DFT results

crystal  system  method  remark  result
a-InGaZnO (In:Ga:Zn = 1:3:2)  O atom (of a hydroxyl; neighbours Ga at 1.92 Å (which has 5 O), In at 2.18 Å (5 O); H at 0.980 Å; 0.98 Å from the defect) at interstitial H (charge +1; as a hydroxyl; nearest metals Ga at 2.5 Å, In at 2.6 Å, Zn at 2.7 Å, Ga at 2.9 Å and Ga at 3.3 Å), 1 eV broadening, energies calibrated against the measured ZnO peak  r²SCAN with half a core hole  such values missed their lab check; a learned potential made the glass  onset of the O K-edge absorption (where the cross-section reaches 0.25 Mb) 533.63 eV; centroid of the O K-edge absorption (over 528 to 548 eV) 540.16 eV; peak energy of the O K-edge absorption (1st of 2 peaks) 537.4 eV; peak energy of the O K-edge absorption (2nd of 2 peaks) 540.2 eV
reduced-density amorphous InGaZnO4 (ρ = 5.24 g cm⁻³)  O atom (neighbours Ga at 1.84 Å (which has 4 O), Ga at 1.88 Å (3 O), In at 2.07 Å (5 O); 2.97 Å from the defect) at an O vacancy (charge 0; the missing O was bonded to 1 In, 1 Ga and 1 Zn; nearest metals Ga at 1.5 Å, Zn at 1.7 Å, In at 2.3 Å, Zn at 3.0 Å and Zn at 3.2 Å), 1 eV broadening, energies calibrated against the measured ZnO peak  LAK with a full core hole on r²SCAN geometries  such values missed their lab check; a learned potential made the glass; the structure isn't a minimum in HSE06  onset of the O K-edge absorption (where the cross-section reaches 0.25 Mb) 532.09 eV; centroid of the O K-edge absorption (over 528 to 548 eV) 538.71 eV; peak energy of the O K-edge absorption (1st of 3 peaks) 534.5 eV; peak energy of the O K-edge absorption (2nd of 3 peaks) 537.6 eV; peak energy of the O K-edge absorption (3rd of 3 peaks) 543.2 eV
amorphous Ga-Zn oxide (Ga:Zn = 2:1)  O atom (neighbours Ga at 1.82 Å (which has 4 O), Zn at 1.93 Å (4 O), Zn at 1.94 Å (4 O)), defect-free, quenched sample 2, 1 eV broadening, energy scale calibrated to ZnO's measured peak  r²SCAN with half a core hole  such values missed their lab check; a learned potential made the glass  onset of the O K-edge absorption (where the cross-section reaches 0.25 Mb) 532.39 eV; centroid of the O K-edge absorption (over 528 to 548 eV) 538.77 eV; peak energy of the O K-edge absorption (1st of 2 peaks) 536.4 eV; peak energy of the O K-edge absorption (2nd of 2 peaks) 541.9 eV
amorphous GaZnO_x (Ga/Zn = 1/2)  O atom (neighbours Zn at 1.91 Å (which has 4 O), Zn at 1.96 Å (5 O), Zn at 1.99 Å (5 O), Zn at 2.00 Å (5 O)), pristine, quenched model 3, 1 eV broadening, energies calibrated against the measured ZnO peak  r²SCAN with a full core hole  such values missed their lab check; a learned potential made the glass  onset of the O K-edge absorption (where the cross-section reaches 0.25 Mb) 532.25 eV; centroid of the O K-edge absorption (over 528 to 548 eV) 538.98 eV; peak energy of the O K-edge absorption (1st of 3 peaks) 535.1 eV; peak energy of the O K-edge absorption (2nd of 3 peaks) 544.3 eV; peak energy of the O K-edge absorption (3rd of 3 peaks) 546.9 eV
amorphous GaZnO_x (Ga/Zn = 1/5)  O atom (neighbours Zn at 1.92 Å (which has 4 O), Zn at 1.94 Å (4 O), Zn at 1.99 Å (4 O), Zn at 2.03 Å (4 O)), pristine, quenched model 6, 1 eV broadening, energies calibrated against the measured ZnO peak  r²SCAN with a full core hole  such values missed their lab check; a learned potential made the glass  onset of the O K-edge absorption (where the cross-section reaches 0.25 Mb) 532.47 eV; centroid of the O K-edge absorption (over 528 to 548 eV) 538.42 eV; peak energy of the O K-edge absorption (1st of 3 peaks) 534.8 eV; peak energy of the O K-edge absorption (2nd of 3 peaks) 537.0 eV; peak energy of the O K-edge absorption (3rd of 3 peaks) 542.5 eV
amorphous In-Ga oxide (In:Ga = 1:5)  O atom (neighbours Ga at 1.93 Å (which has 4 O), Ga at 2.17 Å (6 O), In at 2.21 Å (6 O), In at 2.22 Å (5 O)), defect-free, quenched sample 2, 1 eV broadening, energy scale calibrated to ZnO's measured peak  r²SCAN with a full core hole  such values missed their lab check; a learned potential made the glass  onset of the O K-edge absorption (where the cross-section reaches 0.25 Mb) 532.21 eV; centroid of the O K-edge absorption (over 528 to 548 eV) 538.20 eV; peak energy of the O K-edge absorption (1st of 2 peaks) 533.6 eV; peak energy of the O K-edge absorption (2nd of 2 peaks) 539.1 eV
amorphous InZnO_x (In/Zn = 1/2)  O atom (neighbours Zn at 1.96 Å (which has 4 O), Zn at 1.99 Å (4 O), In at 2.20 Å (5 O), In at 2.26 Å (6 O)), pristine, quenched model 2, 1 eV broadening, energies calibrated against the measured ZnO peak  LAK with a full core hole on r²SCAN geometries  such values missed their lab check; a learned potential made the glass  onset of the O K-edge absorption (where the cross-section reaches 0.25 Mb) 531.64 eV; centroid of the O K-edge absorption (over 528 to 548 eV) 538.23 eV; peak energy of the O K-edge absorption (1st of 3 peaks) 533.4 eV; peak energy of the O K-edge absorption (2nd of 3 peaks) 540.8 eV; peak energy of the O K-edge absorption (3rd of 3 peaks) 543.7 eV
a-InGaZnO (In:Ga:Zn = 3:2:1)  hydroxyl's O at interstitial H (charge +1)  LAK with a full core hole on r²SCAN geometries  such values missed their lab check; a learned potential made the glass; some sites include a lasting rearrangement of the glass  onset of the O K-edge absorption (where the cross-section reaches 0.25 Mb, with 1 eV broadening, calibrated to ZnO's measured peak, mean over 32 sites) 533.51 eV; onset of the O K-edge absorption (where the cross-section reaches 0.25 Mb, with 1 eV broadening, calibrated to ZnO's measured peak, lowest of 32 sites) 532.50 eV; onset of the O K-edge absorption (where the cross-section reaches 0.25 Mb, with 1 eV broadening, calibrated to ZnO's measured peak, highest of 32 sites) 534.24 eV; scatter (1σ) of the onset of the O K-edge absorption (over 32 sites) 0.35 eV; onset of the O K-edge absorption (where the cross-section reaches 0.25 Mb, with 1 eV broadening, calibrated to ZnO's measured peak, mean over the 3 sites where it's bonded to 1 Ga and 1 Zn) 533.65 eV; onset of the O K-edge absorption (where the cross-section reaches 0.25 Mb, with 1 eV broadening, calibrated to ZnO's measured peak, mean over the 4 sites where it's bonded to 2 In) 533.20 eV
amorphous In-Ga-Zn oxide (In:Ga:Zn = 1:2:1)  O atom (neighbours Ga at 1.83 Å (which has 4 O), Ga at 1.85 Å (5 O), Zn at 1.97 Å (4 O), Ga at 2.31 Å (4 O); 3.03 Å from the defect) at an O vacancy (charge 0; the missing O was bonded to 1 In and 2 Ga; nearest metals Ga at 1.5 Å, Ga at 1.6 Å, In at 2.3 Å, Zn at 2.9 Å and Zn at 2.9 Å), 1 eV broadening, energy scale calibrated to ZnO's measured peak  LAK with a full core hole on r²SCAN geometries  such values missed their lab check; a learned potential made the glass  onset of the O K-edge absorption (where the cross-section reaches 0.25 Mb) 533.03 eV; centroid of the O K-edge absorption (over 528 to 548 eV) 539.27 eV; peak energy of the O K-edge absorption (the only peak) 536.4 eV
amorphous In-Ga-Zn oxide (In:Ga:Zn = 1:1:2)  O atom (neighbours Zn at 1.96 Å (which has 4 O), Zn at 1.98 Å (4 O), Zn at 2.01 Å (4 O), In at 2.20 Å (6 O); 2.57 Å from the defect) at an O vacancy (charge 0; the missing O was bonded to 1 Ga and 3 Zn; nearest metals Ga at 1.4 Å, Zn at 1.7 Å, Zn at 2.0 Å, Zn at 2.2 Å and In at 2.9 Å), 1 eV broadening, energy scale calibrated to ZnO's measured peak  r²SCAN with a full core hole  such values missed their lab check; a learned potential made the glass  onset of the O K-edge absorption (where the cross-section reaches 0.25 Mb) 531.83 eV; centroid of the O K-edge absorption (over 528 to 548 eV) 538.93 eV; peak energy of the O K-edge absorption (1st of 4 peaks) 533.7 eV; peak energy of the O K-edge absorption (2nd of 4 peaks) 538.5 eV; peak energy of the O K-edge absorption (3rd of 4 peaks) 541.7 eV; peak energy of the O K-edge absorption (4th of 4 peaks) 543.5 eV
amorphous In-Ga oxide (In:Ga = 2:1)  O atom (of a hydroxyl; neighbours In at 2.19 Å (which has 6 O), In at 2.34 Å (6 O), In at 2.49 Å (6 O); H at 0.979 Å; 0.98 Å from the defect) at interstitial H (charge +1; as a hydroxyl; nearest metals In at 2.5 Å, In at 2.7 Å, In at 2.7 Å, In at 2.8 Å and In at 2.9 Å), 1 eV broadening, energy scale calibrated to ZnO's measured peak  r²SCAN with half a core hole  such values missed their lab check; a learned potential made the glass  onset of the O K-edge absorption (where the cross-section reaches 0.25 Mb) 532.63 eV; centroid of the O K-edge absorption (over 528 to 548 eV) 539.71 eV; peak energy of the O K-edge absorption (1st of 3 peaks) 534.1 eV; peak energy of the O K-edge absorption (2nd of 3 peaks) 540.1 eV; peak energy of the O K-edge absorption (3rd of 3 peaks) 547.2 eV
amorphous GaZnO_x (Ga/Zn = 1/1)  O atom (neighbours Ga at 1.84 Å (which has 4 O), Ga at 1.92 Å (5 O), Zn at 1.97 Å (4 O)), pristine, quenched model 6, 1 eV broadening, energies calibrated against the measured ZnO peak  r²SCAN with a full core hole  such values missed their lab check; a learned potential made the glass  onset of the O K-edge absorption (where the cross-section reaches 0.25 Mb) 532.46 eV; centroid of the O K-edge absorption (over 528 to 548 eV) 538.77 eV; peak energy of the O K-edge absorption (1st of 3 peaks) 534.8 eV; peak energy of the O K-edge absorption (2nd of 3 peaks) 537.9 eV; peak energy of the O K-edge absorption (3rd of 3 peaks) 543.9 eV
a-InGaZnO (In:Ga:Zn = 1:4:1)  O atom (neighbours Ga at 1.90 Å (which has 4 O), Ga at 1.99 Å (5 O), In at 2.14 Å (6 O), In at 2.60 Å (5 O); 2.51 Å from the defect) at an O vacancy (charge 0; the missing O was bonded to 1 In and 2 Ga; nearest metals Ga at 1.3 Å, In at 1.9 Å, Ga at 2.0 Å, Zn at 3.3 Å and Ga at 3.4 Å), 1 eV broadening, energies calibrated against the measured ZnO peak  LAK with a full core hole on r²SCAN geometries  such values missed their lab check; a learned potential made the glass  onset of the O K-edge absorption (where the cross-section reaches 0.25 Mb) 531.53 eV; centroid of the O K-edge absorption (over 528 to 548 eV) 538.67 eV; peak energy of the O K-edge absorption (1st of 4 peaks) 533.6 eV; peak energy of the O K-edge absorption (2nd of 4 peaks) 537.6 eV; peak energy of the O K-edge absorption (3rd of 4 peaks) 539.7 eV; peak energy of the O K-edge absorption (4th of 4 peaks) 542.4 eV